Simulation summary

crystal	space group	theory	cell volume per atom [Å^3/atom]
LiNiO2	P21/c	BEEF-vdW	9
Ga3SbNAs3	Amm2	r2SCAN meta-GGA	21
tetragonal Y$_4$RuCu$_3$ intermetallic	P4/mmm	r2SCAN+rVV10	20
orthorhombic ordered AlP$_{0.4}$As$_{0.4}$Sb$_{0.2}$	Imm2	r2SCAN meta-GGA	23